With HSE06, we obtain for the (N_{O} + S_{O}) complex in wurtzite ZnO (space group P63mc) (charge 0, spin 1/2, about Cs symmetry, nucleus: O with 4 Zn at 1.96 to 1.98 Å, 6.26 Å from the atom with the most spin, mean of 2 alike) an isotropic ¹⁷O hyperfine coupling a of -2.16 MHz, an axial ¹⁷O hyperfine coupling b (A∥ = a + 2b) of -1.16 MHz, a quadrupole coupling eQVzz/h of ¹⁷O of -0.72 MHz, a field-gradient asymmetry η of 0.89, a net spin on the atom (in its Voronoi cell) of 0.007 electrons and a net p spin on the atom (in its PAW sphere) of 0.006 electrons. With PBEsol on HSE06 geometries, we obtain for the (Hf_{Al} + Va_{O}) complex in α-Al2O3 (charge -1, spin 1, about C1 symmetry, nucleus: O with 4 Al at 1.86 to 1.96 Å, 3.44 Å from the atom with the most spin) (remark: the ground state is unsure) an isotropic ¹⁷O hyperfine coupling a of -17.0 MHz, an axial ¹⁷O hyperfine coupling b (A∥ = a + 2b) of -1.69 MHz, a quadrupole coupling eQVzz/h of ¹⁷O of 1.94 MHz and a net spin on the atom (in its Voronoi cell) of 0.038 electrons. With r²SCAN on HSE06 geometries, we obtain for Al on Si's site next to S on O's site in alpha-quartz SiO2 (space group P3221) (charge +2, spin 1/2, about C1 symmetry, nucleus: Al with 4 O at 1.66 to 1.92 Å and 1 Si at 2.62 Å, part of the defect, 3.57 Å from the atom with the most spin) a net spin on the atom (in its Voronoi cell) of 0.001 electrons. Calculations on the reaction Zr* + 4 F* + 2 pyridine(g) → Zr vacancy + ZrF4(py)2(g) (py = pyridine) at a top Zr atom (originally bonded to 6 F; already out on the surface, 6.4 Å from its lattice site) on fluorinated monoclinic ZrO2(-111), with 18.0 F per nm² (in a rebuilt form of the surface, 1.33 nm² cell) with RPBE//r²SCAN+rVV10 (remark: not checked against measurements; the surface has many rebuilt forms, and lower ones may exist; the surface is metastable, as it has a lower form) yield an overall reaction energy per atom removed of -0.18 eV. With transition-state theory on r²SCAN+rVV10 with PBEsol's prefactor, we obtain for an isolated Ni adatom at a close-packed step edge of Nb(110) (remark: this method missed its lab check on barriers; the slab's magnetism may be an artefact) a rate per path of hopping on the terrace (25 °C) of 240000 s⁻¹, a rate per path of hopping on the terrace (100 °C) of 5.7e+06 s⁻¹, a rate per path of hopping on the terrace (250 °C) of 2.1e+08 s⁻¹ and a rate per path of hopping on the terrace (400 °C) of 1.6e+09 s⁻¹. With r2SCAN, we obtain for an extra Co atom in amorphous La2Hf2O7 (charge -1, mean over cells' lowest sites) (remark: a learned potential made the glass) a Bader charge of Co of -0.16 e and a net spin moment of 0.0 μB. Calculations on (001)-oriented polar orthorhombic ZrO2 (space group Pca2_1) between short-circuited (110)-oriented molybdenum electrodes (8 cation planes thick, bcc Mo strained to fit the film, abrupt single-domain model, polarization counted from cubic fluorite, with 1 O removed for each outermost cation at its top interface, polarized toward the top interface, planes counted from the interface that the polarization points away from) with r²SCAN+rVV10 (remark: not checked against measurements) yield an out-of-plane polar cation-anion offset in cation plane 2 of 0.21 Å, an out-of-plane polar cation-anion offset in cation plane 3 of 0.23 Å, an out-of-plane polar cation-anion offset in cation plane 4 of 0.23 Å, an out-of-plane polar cation-anion offset in cation plane 5 of 0.23 Å, an out-of-plane polar cation-anion offset in cation plane 6 of 0.23 Å and an out-of-plane polar cation-anion offset in cation plane 7 of 0.22 Å. With ωB97X-D3(BJ), we obtain for the transition state of the gas-phase protolysis YCp3 + HCOOH → Y(HCOO)Cp2 + CpH (singlet path) a Y-C distance (breaking bond) of 2.73 Å, a Y-C Mayer bond order (breaking bond) of 0.84, a H-O distance (breaking bond) of 1.25 Å, a H-O Mayer bond order (breaking bond) of 0.43, a Y-O distance (forming bond) of 2.31 Å and a Y-O Mayer bond order (forming bond) of 0.45. With G0W0@ωB97X-D3(BJ)//ωB97X-D3(BJ), we obtain for gaseous CFCl2Br (name: bromodichlorofluoromethane) a binding energy of occupied level 7 (counted from the highest, with levels of like energy grouped) of 15.0 eV and a binding energy of occupied level 8 (counted from the highest, with levels of like energy grouped) of 18.3 eV. Calculations on AlAs (space group F-43m) (uniaxial tension along [100] superimposed on a constant hydrostatic pressure of 8 GPa, other stress components relaxed, stress and strain relative to the hydrostatic state) with r2SCAN (remark: not checked against measurements; in r2SCAN an instability sets in before the peak) yield an ideal tensile strength (first peak of the true stress) of 31.6 GPa and an engineering tensile strain at the peak stress of 30 %. With r²SCAN with a full core hole, we obtain for an O atom (neighbours Zn at 1.92 Å (which has 4 O), Zn at 2.01 Å (4 O), Zn at 2.03 Å (4 O), Zn at 2.18 Å (5 O)) in a-InZnO (In:Zn = 1:5) (quenched structure 5, no defects, broadening of 1 eV, energy axis shifted so the ZnO peak matches experiment) (remark: such values missed their lab check; a learned potential made the glass) an onset of the O K-edge absorption (where the cross-section reaches 0.25 Mb) of 531.53 eV, a centroid of the O K-edge absorption (over 528 to 548 eV) of 538.55 eV, a peak energy of the O K-edge absorption (1st of 4 peaks) of 535.0 eV, a peak energy of the O K-edge absorption (2nd of 4 peaks) of 537.5 eV, a peak energy of the O K-edge absorption (3rd of 4 peaks) of 542.4 eV and a peak energy of the O K-edge absorption (4th of 4 peaks) of 545.5 eV. With HSE06, we obtain for Sr_{La} in rhombohedral perovskite LaAlO3 (N↑ − N↓ equivalent to 1 μB at q = 0 and 0 μB at q = -1) a transition level above valence band (0/-1) of 0.22 eV and a transition level below conduction band (0/-1) of 5.24 eV. Calculations on a bilayer of WSiGeN4 (N-Si-N-W-N-Ge-N from the bottom) on WSiGeN4 (N-Ge-N-W-N-Si-N from the bottom) sliding from AbBcBbA BcCaCcB to AbBcBbA CaAbAaC stacking (stacking written from the bottom layer up, anion sites capitalized) with LDA (remark: not checked against measurements) yield a 2D elastic constant C11 of one layer of 531.0 N/m and a 2D elastic constant C12 of one layer of 160.5 N/m. With optB88-vdW//rev-vdW-DF2, we obtain for the elementary step O3* ⟶ O2* + O* on a Ru(10-15) surface precovered with trimethylenemethane, C(CH2)3, at 2.2 nm⁻² (1.35 nm² cell, tmm: trimethylenemethane) (remark: not checked against measurements; an adsorbed state may be short-lived; it may split as it lands; the layer rearranges into a lower form than its reference; the layer has a lower arrangement that the search missed; the search may have missed a lower arrangement of the layer) a reaction energy (each species adsorbed separately) of -3.34 eV. With B2GP-PLYP-D3(BJ)//ωB97X-D3(BJ), we obtain for the gas-phase dissociative ionization e⁻ + MgPhCl → MgPh + Cl⁺ + 2 e⁻ (remark: not checked against measurements) a thermochemical threshold energy at 0 K of 17.65 eV. With DD-RSH-CAM, we obtain for Ar_{i} in ordered inverse spinel Zn2SnO4 (space group P4122) (remark: the carriers may be the host's own; a lower state may be missing; a further charge may be stable; this method missed its lab check) a lowest stable charge of 0.00 e.